Computed values

- monoclinic LiH3NI in P21, No. 4, neutral H vacancy (site 3 of 3), 24-atom supercell, elemental reference states: r²SCAN+D3(BJ) defect formation enthalpy ΔH_f 2.6 eV
- orthorhombic Zn7S6Se in Imm2, No. 44, neutral antisite Se on the S sublattice (site 2 of 3), 28-atom supercell, elemental reference states: DFT-r2SCAN defect formation enthalpy ΔH_f 0.4 eV
- tetragonal Pd3IrSc2Si4 in P-4m2, No. 115, neutral Si vacancy (site 2 of 3), 40-atom supercell, elemental reference states: PET-OMat-S (machine-learned potential) defect formation enthalpy ΔH_f 1.0 eV
- cubic Ni4PdTi in F-43m, No. 216, neutral antisite Ti on the Pd sublattice, 24-atom supercell, elemental reference states: OFR2 (remark: doubtful: it includes the strain energy of another functional's geometry) defect formation enthalpy ΔH_f -0.9 eV
- orthorhombic SnInNi2 in Pmm2, No. 25, neutral antisite Sn on the In sublattice (next to 1 In, 6 Ni and 2 Sn), 24-atom supercell, elemental reference states: SevenNet-0 (machine-learned potential) defect formation enthalpy ΔH_f -0.2 eV
- monoclinic Sn2Pt7Ba3 in C2/m, No. 12, neutral antisite Ba on the Pt sublattice (6-fold site), 36-atom supercell, elemental reference states: DFT-PBEsol defect formation enthalpy ΔH_f 2.0 eV
- monoclinic SnIn4O8 in C2/m, No. 12, neutral In vacancy (4-fold site), 26-atom supercell, elemental reference states: SCAN+rVV10 (remark: doubtful: it includes the strain energy of another functional's geometry) defect formation enthalpy ΔH_f 8.9 eV
- monoclinic IrHfSr2O6 in C2/m, No. 12, neutral Sr interstitial, 30-atom supercell, elemental reference states: DFT-PBEsol (remark: doubtful) defect formation enthalpy ΔH_f 2.2 eV
- orthorhombic CdMg3CsAs3 in Pmm2, No. 25, neutral antisite As on the Mg sublattice (site 1 of 3), 32-atom supercell, elemental reference states: PBEsol+D3 (remark: doubtful: it includes the strain energy of another functional's geometry) defect formation enthalpy ΔH_f 2.2 eV
- rhombohedral AlY3O6 in R-3, No. 148, neutral Y interstitial, 40-atom supercell, elemental reference states: DFT (LDA) (remark: doubtful: it includes the strain energy of another functional's geometry) defect formation enthalpy ΔH_f 4.4 eV
- trigonal Ga6TeSe5 in P3m1, No. 156, neutral Se vacancy (site 3 of 5), 36-atom supercell, elemental reference states: MACE-MPA-0+D3(BJ) (machine-learned potential) defect formation enthalpy ΔH_f 2.9 eV
- monoclinic LaLi3At6 in C2, No. 5, neutral antisite La on the Li sublattice (site 2 of 3), 30-atom supercell, elemental reference states: DFT-r2SCAN defect formation enthalpy ΔH_f 0.6 eV
- triclinic In7As6Sb in P1, No. 1, neutral In vacancy (site 6 of 7), 28-atom supercell, elemental reference states: r²SCAN+D3(BJ)-ATM (remark: doubtful: it includes the strain energy of another functional's geometry) defect formation enthalpy ΔH_f 3.2 eV
- orthorhombic AlSr2BaO in Pmmm, No. 47, neutral Sr vacancy, 30-atom supercell, elemental reference states: DFT-PBEsol defect formation enthalpy ΔH_f 1.2 eV
- HfPd5Zn in P4/mmm, neutral Pd vacancy (12-fold site), 28-atom cell, from the pure elements: DFT-HSE06 (remark: doubtful: it includes the strain energy of another functional's geometry) defect formation enthalpy ΔH_f 1.9 eV
- tetragonal Pt4Mo5 in I4/mmm, No. 139, neutral Mo vacancy (next to 6 Mo and 6 Pt), Mo-rich case, periodic cell with 27 atoms: r²SCAN+SOC (remark: doubtful: it includes the strain energy of another functional's geometry) defect formation enthalpy ΔH_f 2.2 eV
- monoclinic Al3Au7La2 in P2/m, No. 10, neutral Au vacancy (site 5 of 5), 24-atom supercell, elemental reference states: DFT-HSE06 (remark: doubtful: it includes the strain energy of another functional's geometry) defect formation enthalpy ΔH_f 1.2 eV
- triclinic AlIn6As5Sb2 in P1, No. 1, neutral Cu interstitial, 28-atom supercell, elemental reference states: DFT-r2SCAN (remark: doubtful) defect formation enthalpy ΔH_f 1.7 eV
- HfPt5Al in P4/mmm, neutral Al interstitial, 28-atom cell, from the pure elements: PET-OMat-S (machine-learned potential) defect formation enthalpy ΔH_f -2.2 eV
- hexagonal Co3Sc2Si in P63/mmc, No. 194, neutral antisite Co on the Sc sublattice, 36-atom supercell, elemental reference states: r²SCAN+rVV10 (remark: doubtful: it includes the strain energy of another functional's geometry) defect formation enthalpy ΔH_f 0.9 eV
- SrAu4Zn6 in P-6m2, neutral Zn vacancy (11-fold site), 33-atom cell, from the pure elements: r²SCAN+D3(BJ)-ATM defect formation enthalpy ΔH_f 0.8 eV
- hexagonal MoSTe in P-6m2, No. 187, neutral S vacancy, 54-atom supercell, elemental reference states: DFT (LDA) (remark: doubtful: it includes the strain energy of another functional's geometry) defect formation enthalpy ΔH_f 3.9 eV
- Pd2Ni2GeSi in P4mm, neutral Pd vacancy (next to 4 Ge, 4 Ni, 4 Pd and 1 Si), 24-atom cell, from the pure elements: mBEEF (remark: doubtful: it includes the strain energy of another functional's geometry) defect formation enthalpy ΔH_f 1.9 eV
- cubic Al6CuAg in Fm-3m, No. 225, neutral Cu vacancy, 32-atom supercell, elemental reference states: DFT-PBEsol defect formation enthalpy ΔH_f 0.8 eV